Computed values

In-Ga-Zn oxide (amorphous, 1:4:1 metal atomic ratio), Zn atom (bonded to 5 O at 1.97 to 2.10 Å), defect-free, quenched sample 7 by r²SCAN with semicore states (remark: such values missed their lab check; a learned potential made the glass) => nuclear quadrupole coupling constant C_Q of ⁶⁷Zn 11.8 MHz
amorphous Ga-Zn oxide (Ga:Zn = 2:1), Zn atom (bonded to 5 O; 3.91 Å from the defect) at interstitial H (charge -1; as H on metal; nearest metals Ga at 1.6 Å, Ga at 2.5 Å, Ga at 2.9 Å, Ga at 3.0 Å and Ga at 3.2 Å) by LAK on r²SCAN geometries (remark: such values missed their lab check; a learned potential made the glass; usually not the lowest form at this charge) => nuclear quadrupole coupling constant C_Q of ⁶⁷Zn 17.1 MHz